Computed values

* silicon carbide (P6_3mc, #186), SSSF (4,2) on (0001), 6H polytype, Zhdanov numbers counted towards the Si face, repeated every 45 Å: HSE06 on r2SCAN geometries (remark: a shift away from the gap comes only from the repetition) calculated band gap narrowing 0.199 eV, valence band edge relative to the perfect crystal's -0.005 eV, conduction band edge relative to the perfect crystal's -0.203 eV
* gallium nitride (P6_3mc, #186), prismatic-plane stacking fault on (11-20), with a shift of 1/2[1-101], repeated every 30 Å: r²SCAN (remark: not checked against measurements) calculated band gap narrowing 0.097 eV, valence band edge relative to the perfect crystal's 0.078 eV, conduction band edge relative to the perfect crystal's -0.019 eV
* aluminum antimonide (F-43m, #216), coherent twin interface on the (111) plane, a rotation twin, under 2% compressive biaxial strain in the plane, repeated every 36 Å: r²SCAN (remark: not checked against measurements; a shift away from the gap comes only from the repetition) calculated band gap narrowing -0.029 eV, valence band edge relative to the perfect crystal's 0.012 eV, conduction band edge relative to the perfect crystal's 0.040 eV
* indium arsenide (F-43m, #216), coherent twin interface on the (111) plane, a rotation twin, under 2% compressive biaxial strain in the plane, repeated every 36 Å: TASK on r2SCAN geometries (remark: not checked against measurements; a shift away from the gap comes only from the repetition) calculated band gap narrowing -0.005 eV, valence band edge relative to the perfect crystal's 0.004 eV, conduction band edge relative to the perfect crystal's 0.009 eV
* silicon (P6_3/mmc, #194), prismatic-plane stacking fault on (11-20), with a shift of 1/2[1-101], repeated every 31 Å: TASK on r2SCAN geometries (remark: not checked against measurements) calculated band gap narrowing 0.083 eV, valence band edge relative to the perfect crystal's 0.051 eV, conduction band edge relative to the perfect crystal's -0.032 eV
* cadmium sulfide (P6_3mc, #186), I1 stacking fault on (0001), under 3% compressive strain along the plane's normal, counting the work against that constant stress, repeated every 49 Å: HSE06 on r2SCAN geometries (remark: not checked against measurements) calculated band gap narrowing 0.016 eV, valence band edge relative to the perfect crystal's 0.006 eV, conduction band edge relative to the perfect crystal's -0.010 eV, calculated band gap without the fault 2.278 eV
* cadmium telluride (F-43m, #216), four-layer ABAB-stacked (hexagonal) inclusion on (111), both faces together, repeated every 61 Å: TASK on r2SCAN geometries (remark: not checked against measurements; a shift away from the gap comes only from the repetition) calculated band gap narrowing -0.005 eV, valence band edge relative to the perfect crystal's 0.007 eV, conduction band edge relative to the perfect crystal's 0.013 eV
* GaSb (F-43m), intrinsic stacking fault on (111), under 3% tensile strain along the plane's normal, counting the work against that constant stress, repeated every 51 Å: TASK on r2SCAN geometries (remark: not checked against measurements; a shift away from the gap comes only from the repetition) calculated band gap narrowing 0.006 eV, valence band edge relative to the perfect crystal's 0.015 eV, conduction band edge relative to the perfect crystal's 0.009 eV